Calculations on an additional F atom in a-WSi2 (in one cell, at the highest saddle of the easiest endless path, with nearby atoms Si 1.69, Si 2.31, Si 2.60 Å away, without zero-point energy) with r2SCAN (remark: not checked against measurements; a most stable site has a host atom moved to another place, and a lower one may have been missed; an unconverged hop may be higher; for H in metallic glasses such barriers are mostly above the measured ones; a learned potential made the glass) yield an E_a for diffusion of 2.89 eV. Calculations on an additional Cl atom in a-Ti37Al27C36 (in one cell, at the highest saddle of the easiest endless path, with nearby atoms Al 2.22, Al 2.26, Ti 2.35, Al 2.54 Å away, without zero-point energy) with r2SCAN (remark: not checked against measurements; the glass itself settled at a site, which makes this unsure; a most stable site has a host atom moved to another place, and a lower one may have been missed; for H in metallic glasses such barriers are mostly above the measured ones; a learned potential made the glass) yield an E_a for diffusion of 3.10 eV. Calculations on an additional S atom in a-WSi2 (in one cell, at the highest saddle of the easiest endless path, with nearby atoms Si 2.17, W 2.36, W 2.37, Si 2.45, W 2.78 Å away, without zero-point energy) with RPBE on rescaled r2SCAN geometries (remark: not checked against measurements; a most stable site has a host atom moved to another place, and a lower one may have been missed; for H in metallic glasses such barriers are mostly above the measured ones; a learned potential made the glass) yield an E_a for diffusion of 2.80 eV. With RPBE on rescaled r2SCAN geometries, we obtain for an additional B atom in a-TaN (in one cell, at the highest saddle of the easiest endless path, with nearby atoms N 1.39, Ta 2.13, Ta 2.33, Ta 2.36 Å away, without zero-point energy) (remark: not checked against measurements; the glass itself settled at a site, which makes this unsure; a most stable site has a host atom moved to another place, and a lower one may have been missed; for H in metallic glasses such barriers are mostly above the measured ones; a learned potential made the glass) an E_a for diffusion of 3.09 eV. Calculations on an additional Ar atom in a-Ti35Si22N43 (mean over cells, without zero-point energy) with r2SCAN (remark: not checked against measurements; a most stable site has a host atom moved to another place, and a lower one may have been missed; leaves out a cell with no converged saddle; for H in metallic glasses such barriers are mostly above the measured ones; a learned potential made the glass) yield an E_a for diffusion of 4.60 eV. With RPBE on rescaled r2SCAN geometries, we obtain for an additional O atom in a-Zr41Si11N48 (in one cell, at the highest saddle of the easiest endless path, with nearby atoms Zr 2.01, Zr 2.04, Zr 2.14 Å away, without zero-point energy) (remark: not checked against measurements; the glass itself settled at a site, which makes this unsure; a most stable site has a host atom moved to another place, and a lower one may have been missed; for H in metallic glasses such barriers are mostly above the measured ones; a learned potential made the glass) an E_a for diffusion of 2.69 eV. With PBEsol on rescaled r2SCAN geometries, we obtain for an additional C atom in a-Ru72B28 (in one cell, at the highest saddle of the easiest endless path, with nearby atoms Ru 1.87, Ru 1.91, Ru 1.96, Ru 2.22 Å away, without zero-point energy) (remark: not checked against measurements; a most stable site has a host atom moved to another place, and a lower one may have been missed; for H in metallic glasses such barriers are mostly above the measured ones; a learned potential made the glass) an E_a for diffusion of 1.53 eV. Calculations on an extra Cl atom in amorphous W64B20N16 (mean over cells, without zero-point energy) with RPBE on rescaled r2SCAN geometries (remark: not checked against measurements; a most stable site has a host atom moved to another place, and a lower one may have been missed; an unconverged hop may be higher; leaves out a cell with no converged saddle; for H in metallic glasses such barriers are mostly above the measured ones; a learned potential made the glass) yield an E_a for diffusion of 4.32 eV.